Computed values

crystal; case; theory; remark; result
Mo5Si3 film grown by thermal ALD from successive Mo(C6H6)2, SiCl4 and H2 exposures, in that order, on Si-terminated Mo5Si3(110); doses: 10 Pa for 2 s then 100 Pa for 10 s then 100 Pa for 10 s, with 5 s purges; a mean-field microkinetic model on optB88-vdW//rev-vdW-DF2 (worse than guessing on published processes); "this model missed its lab check; the model has no sink for the precursor's carbon, so any that stays limits growth; self-limited growth, off the film's composition, with solid MoC favoured"; "net Mo growth per cycle (400 °C) 0.49 atoms/nm²; net Si growth per cycle (400 °C) 0.14 atoms/nm²"
MoSi2 thermal ALD using Mo(CO)6 as the first precursor and SiH3CH3 as the second, on the Mo/Si-terminated tetragonal MoSi2(110) substrate; doses: 10 Pa for 2 s then 100 Pa for 10 s, with 5 s purges; a mean-field microkinetic model on optB88-vdW//rev-vdW-DF2 (worse than guessing on published processes); "this model missed its lab check; growth from the precursor alone may be false; the model has no sink for the precursor's carbon, so any that stays limits growth; saturation is unsure, as dense layers rebuild the surface; no growth of MoSi2, with solid C favoured; that may be false, as this functional puts deposition too far uphill; the precursor alone deposits more if its residues can form a compound"; "net Mo growth per cycle (300 °C) 0.00 atoms/nm²; net Si growth per cycle (300 °C) 0.00 atoms/nm²; net Mo growth per cycle (400 °C) 0.00 atoms/nm²; net Si growth per cycle (400 °C) 0.00 atoms/nm²"
thermal ALD of Mo2N on Mo/N-terminated β-Mo2N(001) from Mo(C6H6)2, then H2, then NH3; doses: 10 Pa for 2 s then 100 Pa for 10 s then 100 Pa for 10 s, with 5 s purges; a mean-field microkinetic model on RPBE//rev-vdW-DF2 (worse than guessing on published processes); "this model missed its lab check; the model lacks some of a nitride's states, so a lack of growth may be false; the model has no sink for the precursor's carbon, so any that stays limits growth; saturation is unsure, as dense layers rebuild the surface; no growth of Mo2N; that may be false, as this functional puts deposition too far uphill"; "net Mo growth per cycle (100 °C) 0.00 atoms/nm²; net N growth per cycle (100 °C) 0.00 atoms/nm²; net Mo growth per cycle (200 °C) 0.00 atoms/nm²; net N growth per cycle (200 °C) 0.00 atoms/nm²; net Mo growth per cycle (300 °C) 0.00 atoms/nm²; net N growth per cycle (300 °C) 0.017 atoms/nm²"
thermal ALD of Mo on Mo(110) from Mo(C6H6)(CO)3, then CH3OH; doses: 10 Pa for 2 s then 100 Pa for 10 s, with 5 s purges; a mean-field microkinetic model on RPBE//rev-vdW-DF2 (worse than guessing on published processes); "this model missed its lab check; the model has no sink for the precursor's carbon, so any that stays limits growth; saturation is unsure, as dense layers rebuild the surface; unlimited, CVD-like growth from an endless supply of gas, with solid C favoured; the precursor alone deposits more if its residues can form a compound; not yet steady"; net Mo growth per cycle (300 °C) 0.24 atoms/nm²